DFT results

Within r2SCAN+rVV10 with HSE06 band edges, a CaF₂ (110)/LuNiSb (110) stack is found to have a barrier height for holes going from the film to the substrate of -7.63 eV and a barrier height for electrons going from the substrate to the film of 1.52 eV.
a SiC (110) [F-43m]/TiNiSn (110) stack, fit 2 was studied in r2SCAN+rVV10 with HSE06 band edges, where its barrier height for holes going from the film to the substrate equals -0.700 eV and its barrier height for electrons going from the substrate to the film equals 0.928 eV.
Within r2SCAN+rVV10 with HSE06 band edges, R-3c AlF3(0001) on R-3c Al2O3(0001), fit 2 is found to have a barrier height for holes going from the film to the substrate of -4.72 eV and a barrier height for electrons going from the substrate to the film of -2.17 eV.
a CaZrO₃ (100)/BiFeO₃ (11-20) stack was studied in r2SCAN+rVV10 with HSE06 band edges, where its barrier height for holes going from the film to the substrate equals -1.08 eV and its barrier height for electrons going from the substrate to the film equals 1.18 eV.
Within r2SCAN+rVV10 with HSE06 band edges, a Sr₃Ti₂O₇ (001)/SrS₂ (100) stack, fit 2 is found to have a barrier height for holes going from the film to the substrate of -1.88 eV and a barrier height for electrons going from the substrate to the film of -0.807 eV.
Within r2SCAN+rVV10 with HSE06 band edges, a PbZrO₃ (011)/Sr₃As₄ (010) stack, fit 2 is found to have a barrier height for holes going from the film to the substrate of -2.47 eV and a barrier height for electrons going from the substrate to the film of -0.0705 eV.
a GeS (100)/BaZnF₄ (010) stack, fit 2 was studied in r2SCAN+rVV10 with HSE06 band edges, where its barrier height for holes going from the film to the substrate equals 4.30 eV and its barrier height for electrons going from the substrate to the film equals -1.18 eV.
Within r2SCAN+rVV10 with HSE06 band edges, a Lu₂O₃ (110)/NdAlO₃ (11-20) stack (remark: 4f levels left out) is found to have a barrier height for holes going from the film to the substrate of 0.183 eV and a barrier height for electrons going from the substrate to the film of 0.222 eV.
Within r2SCAN+rVV10 with HSE06 band edges, F-43m GaSb(111)A on R3m MoS2(0001) is found to have a barrier height for holes going from the film to the substrate of 0.542 eV and a barrier height for electrons going from the substrate to the film of -0.254 eV.
a hexagonal MoS₂ (0001)/GeS (100) stack was studied in r2SCAN+rVV10 with HSE06 band edges, where its barrier height for holes going from the film to the substrate equals -0.536 eV and its barrier height for electrons going from the substrate to the film equals -0.779 eV.
a SnSb₂Te₄ (0001)/CdF₂ (111) stack was studied in r2SCAN+rVV10 with HSE06 band edges, where its barrier height for holes going from the film to the substrate equals 4.27 eV and its barrier height for electrons going from the substrate to the film equals -0.737 eV.
an AgScO₂ (0001)/rhombohedral LaAlO₃ (0001) stack was studied in r2SCAN+rVV10 with HSE06 band edges, where its barrier height for holes going from the film to the substrate equals 1.16 eV and its barrier height for electrons going from the substrate to the film equals -0.559 eV.